When Mg on Ti's site in TiAlN2 in I41/amd (an ordered alloy) is calculated with RPBE on r2SCAN geometries (remark: not checked against measurements), the dissolution energy of Mg with elemental bulk Mg and Ti as reference states is 0.93 eV.

We ran HSE06 on r2SCAN geometries on an extra Ti atom in amorphous HfAl2O5 (mean over cells' lowest sites) (remark: not checked against measurements; a learned potential made the glass) and found that its transition level (+3/+4) above Ev is 3.18 eV.

We ran r2SCAN+rVV10 on r2SCAN geometries on a single Rh impurity atom in a borosilicate glass of composition four B to 15 Si (EF at midgap) (remark: not checked against measurements; the glass is a bond-switching model) and found that its equilibrium charge state is 1 e.

When a Ba_Hf-Liᵢ pair in m-HfO₂ (lowest-energy structure taken separately for each charge) is calculated with DD-r2SCAN (remark: not checked against measurements), the algebraically smallest eigenvalue of Pij, the elastic dipole tensor, in the -1 charge state with EF at the valence-band edge (positive if the crystal expands) is 27.7 eV, the second-largest principal value of the elastic dipole tensor Pij at q = -1 with the Fermi level at the valence band edge (positive sign for expansion) is 34.1 eV and the largest principal elastic dipole component, q = -1, Fermi level referenced to and set at the VBM (positive sign for lattice dilation) is 41.8 eV.